Calculated properties

compound  system  functional  remark  result
clean β-Mo2N (001) surface  ordered monolayer of the thiol C12H26S (R-SH → RS* + ½ H2, R = dodecyl)  r2SCAN+rVV10 on rev-vdW-DF2 geometries  this kind of calculation missed its lab check; r2SCAN+rVV10's magnetism here may be an artefact  molecular surface concentration (3.69 or 5.54, whichever has the lower energy per molecule) 3.69 molecules/nm²
vapor-phase ligand metathesis of SiH2(CH3)2 with AlH3 giving SiH3CH3 and AlH2(CH3)  -  PW6B95-D3(BJ)//ωB97X-D3(BJ)  not checked against measurements  ΔH‡(298 K) relative to separated reactants on the singlet surface 72.2 kJ/mol
amorphous indium-gallium oxide (1:2 In:Ga)  Ga atom (bonded to 5 O; 2.98 Å from the defect) at interstitial H (charge +1; as a hydroxyl; nearest metals Ga at 2.4 Å, Ga at 2.5 Å, In at 2.5 Å, Ga at 2.6 Å and In at 2.8 Å)  DFT-r2SCAN  not checked against measurements; a learned potential made the glass; without the cell's charged background, about 0.2 eV higher per unit of positive charge; with the core hole its sign may differ  initial-state Ga 1s core-level shift (CLS) from the mean Ga binding energy in the defect-free film 0.20 eV; change in the atom's initial-state Ga 1s binding energy on introducing the defect 0.09 eV
hydrolysis of the Si–Cl bond in Si(SiH3)3–Cl (a cluster model of halogen-etched silicon) in aqueous solution  4 additional explicit water molecules, pure water, associative mechanism  ωB97M-V/SMD//B3LYP-D4  this method missed its lab check; the change with temperature is unreliable  effective activation Gibbs energy at 80 °C (maximum rise above the lowest preceding minimum, reactants included) 37.4 kJ/mol; base-10 logarithm of the per-bond Eyring rate (s⁻¹) in neat water at 80 °C 7.3; effective activation Gibbs energy at 160 °C (maximum rise above the lowest preceding minimum, reactants included) 51.2 kJ/mol; base-10 logarithm of the per-bond Eyring rate (s⁻¹) in neat water at 160 °C 6.8
amorphous Y2O3  reaction Y-O + NH3 → Y-NH2 + H-O of one molecule with one Y-O bond, at one 2.44 Å bond picked as typical, with the attacked Y bonded to 6 O, and the leaving O to 4 Y at angles of 100°, 106° and 142° to the bond  PBE0-D3(BJ) on r2SCAN+rVV10 geometries  barely checked against measurements; a learned potential made the glass; other bonds change too; probably about 0.2 eV too low, to judge by coupled cluster on molecules; the search is unsure in glasses with a metal; the attacked bond doesn't fully break; counted from a lower form of the glass  barrier height ΔE‡ relative to the infinitely separated molecule and glass 1.11 eV
gas-phase dissociative ionization e⁻ + PH(NEtMe)2 → PH(NEtMe) + NEtMe⁺ (rearranged) + 2 e⁻  -  CCSD(T)//ωB97X-D3(BJ)  not checked against measurements  reaction threshold energy from thermochemistry at 0 K 8.11 eV
an extra Mo atom in amorphous Al2SiO5  charge 0, mean over cells  DFT-r2SCAN  a learned potential made the glass; an electronic state is unsure  QTAIM charge of Mo at the transition state of migration 1.43 e; total magnetization at the diffusion saddle point 4 μB; distance between Mo and the closest neighboring atom in the activated state of migration 2.09 Å; strain energy of the amorphous host at the migration saddle point 8.58 eV
amorphous indium-gallium oxide (3:1 In:Ga)  Ga atom (bonded to 4 O; 3.94 Å from the defect) at an O vacancy (charge 0; the missing O was bonded to 2 In and 2 Ga; nearest metals Ga at 1.7 Å, In at 2.3 Å, Ga at 2.4 Å, In at 2.5 Å and Ga at 3.5 Å)  HSE06 on r2SCAN geometries  such values missed their lab check; a learned potential made the glass; the structure isn't a minimum in HSE06; it may ionize in a larger cell  ⁷¹Ga quadrupolar coupling constant C_Q 23.3 MHz